First-principles data

[MACE-MPA-0 (machine-learned potential)] tetragonal ordered Sn0.5Ge0.5S2 in I-4, tetragonal, +1.6% uniaxial deformation along [100]: E_strain = 0.404 meV per atom, uniaxial stress (+ tensile, − compressive) = 0.293 GPa
[PET-OMat-S (machine-learned potential)] NiFePBr, two-dimensional (2D) nanosheet, -0.8% in-plane uniaxial strain perpendicular to the shortest lattice vector: E_strain = 0.203 meV per atom, 2D uniaxial stress σ (positive in tension) = -0.239 N/m
[WC] rhombohedral InGa2AlO6 in R3, rhombohedral, -1% equibiaxial strain in (0001): E_strain = 2.937 meV per atom, average in-plane stress (σxx + σyy)/2 (tensile > 0) = -4.648 GPa
[DFT (PBEsol)] trigonal BaCa2F6 in P-3m1, trigonal, +1.6% equibiaxial strain in (0001): E_strain = 2.083 meV per atom, average in-plane stress (σxx + σyy)/2 (tensile > 0) = 1.675 GPa
[PET-OMat-S (machine-learned potential)] rhombohedral ordered Mg0.5Zn0.5O in R-3m, rhombohedral, +0.75% equibiaxial strain in (0001): E_strain = 1.149 meV per atom, average in-plane stress (σxx + σyy)/2 (tensile > 0) = 2.446 GPa
[DFT-LDA] hexagonal WMoSe2Te2 in P-6m2, hexagonal, (0001)-plane biaxial strain: +2.4%, cell clamped out of plane: E_strain = 15.47 meV per atom, average in-plane stress (σxx + σyy)/2 (tensile > 0) = 4.582 GPa
[PET-OMat-S (machine-learned potential)] CaZnO2 in P3m1, +2% biaxial strain in the (0001) plane, other dimensions held: E_strain = 9.076 meV per atom, average in-plane stress (σxx + σyy)/2 (tensile > 0) = 5.757 GPa
[SCAN] cubic indium(III) phosphide in F-43m, cubic, +2% equibiaxial strain in (001): E_strain = 5.861 meV per atom, average in-plane stress (σxx + σyy)/2 (tensile > 0) = 1.938 GPa
[DFT (PBE)] trigonal In4AlGaSb6 in P3m1, trigonal, -2.4% equibiaxial strain in (0001) (remark: doubtful): E_strain = 11.16 meV per atom
[PET-MAD-S 1.6 (machine-learned potential)] monoclinic InGaAl2AsP2Sb in Pm, monoclinic, sheared by +2.25% between the [001] and [010] axes: E_strain = 0.953 meV per atom, shear stress σs = 0.576 GPa
[EAM (force field)] hexagonal PtAu in P-6m2, hexagonal, +1.5% equibiaxial strain in (0001): E_strain = 5.799 meV per atom, average in-plane stress (σxx + σyy)/2 (tensile > 0) = 3.483 GPa
[DFT (PBEsol)] trigonal ordered Cd0.5Hg0.5S in P3m1, trigonal, -1.2% equibiaxial strain in (10-10): E_strain = 1.898 meV per atom, average in-plane stress (σxx + σyy)/2 (tensile > 0) = -0.925 GPa
[DFT (PBE)] trigonal ScInGaN3 in P3m1, trigonal, +0.75% uniaxial deformation along [1-100]: E_strain = 0.374 meV per atom, uniaxial stress (+ tensile, − compressive) = 1.231 GPa
[DFT (PBEsol)] wurtzite aluminum nitride, sheared by +2.25% between the [1-100] and [0001] axes: E_strain = 1.843 meV per atom, shear stress σs = 2.509 GPa
[REBO (force field)] molybdenum disulphide, two-dimensional (2D) nanosheet, -1.6% in-plane uniaxial strain perpendicular to the shortest lattice vector: E_strain = 3.252 meV per atom, 2D uniaxial stress σ (positive in tension) = -2.266 N/m
[BKS (force field)] beta-quartz silicon dioxide, +3% equibiaxial strain in (11-20): E_strain = 18.32 meV per atom, average in-plane stress (σxx + σyy)/2 (tensile > 0) = 7.161 GPa
[DFT-LDA] α-germanium monoselenide in Pnma, orthorhombic, -1.6% equibiaxial strain in (100): E_strain = 4.486 meV per atom, average in-plane stress (σxx + σyy)/2 (tensile > 0) = -1.884 GPa
[PET-OMat-S (machine-learned potential)] Ruddlesden–Popper bilayer strontium ruthenate in I4/mmm, tetragonal, (100)-plane biaxial strain: -2.25%, cell clamped out of plane: E_strain = 14.38 meV per atom, average in-plane stress (σxx + σyy)/2 (tensile > 0) = -8.098 GPa
[RPBE] rhombohedral NaLiSb2F12 in R-3m, rhombohedral, +1.6% equibiaxial strain in (10-10): E_strain = 0.900 meV per atom, average in-plane stress (σxx + σyy)/2 (tensile > 0) = 0.474 GPa
[rigid-ion Morse (force field)] rhombohedral MgZnSn2O6 in R3, rhombohedral, -0.75% equibiaxial strain in (0001): E_strain = 1.391 meV per atom, average in-plane stress (σxx + σyy)/2 (tensile > 0) = -2.644 GPa
[PBE+D3(BJ)] orthorhombic TaWMo2Se8 in Pmm2, orthorhombic, -2.4% equibiaxial strain in (010): E_strain = 16.91 meV per atom, average in-plane stress (σxx + σyy)/2 (tensile > 0) = -5.698 GPa
[PET-OMat-S (machine-learned potential)] trigonal ordered Sn0.75Si0.25 in P3m1, trigonal, -2.25% strain along [0001], no Poisson relaxation: E_strain = 4.573 meV per atom, uniaxial stress (+ tensile, − compressive) = -2.072 GPa
[PET-OMAD-S (machine-learned potential)] hexagonal Ti6AlSiC4 in P-6m2, hexagonal, +2% equibiaxial strain in (0001): E_strain = 10.65 meV per atom, average in-plane stress (σxx + σyy)/2 (tensile > 0) = 6.829 GPa
[revPBE+D3(BJ)] trigonal InAl2As3 in P3m1, trigonal, -1% equibiaxial strain in (0001): E_strain = 2.262 meV per atom, average in-plane stress (σxx + σyy)/2 (tensile > 0) = -1.507 GPa
[PET-OMat-S (machine-learned potential)] hexagonal molybdenum phosphide in P-6m2, hexagonal, +3.6% strain along [11-20], no Poisson relaxation: E_strain = 17.25 meV per atom, uniaxial stress (+ tensile, − compressive) = 10.25 GPa
[PET-MAD-S 1.6 (machine-learned potential)] tungsten sulfoselenide, two-dimensional (2D) nanosheet, uniaxial ε = +2.25% along the shortest lattice translation: E_strain = 5.845 meV per atom, 2D uniaxial stress σ (positive in tension) = 2.703 N/m
[Stillinger-Weber (force field)] WMo3SSe7, two-dimensional (2D) nanosheet, biaxially strained in plane by -2%: E_strain = 11.24 meV per atom, average in-plane stress (tensile positive) = -3.017 N/m
[GFN1-xTB (tight binding)] rhombohedral Bi3Se4 in R-3m, rhombohedral, +1.6% strain along [1-100], no Poisson relaxation: E_strain = 0.668 meV per atom, uniaxial stress (+ tensile, − compressive) = 0.749 GPa
[DFT (PBEsol)] orthorhombic ordered Hf0.25Zr0.75O2 in Pmm2, orthorhombic, +1% uniaxial deformation along [010]: E_strain = 0.729 meV per atom, uniaxial stress (+ tensile, − compressive) = 2.310 GPa
[PET-OMat-S (machine-learned potential)] rhombohedral Zr3CN in R3c, rhombohedral, +1% equibiaxial strain in (0001): E_strain = 3.059 meV per atom, average in-plane stress (σxx + σyy)/2 (tensile > 0) = 3.256 GPa
[DFT-LDA] orthorhombic Ti2S3O in Amm2, orthorhombic, -1.6% uniaxial deformation along [010] (remark: doubtful: it includes the strain energy of another functional's geometry): E_strain = -0.126 meV per atom
[PET-MAD-S 1.6+D3(BJ) (machine-learned potential)] rhombohedral aluminum oxide in R3m, rhombohedral, +0.8% uniaxial deformation along [0001]: E_strain = 0.669 meV per atom, uniaxial stress (+ tensile, − compressive) = 3.062 GPa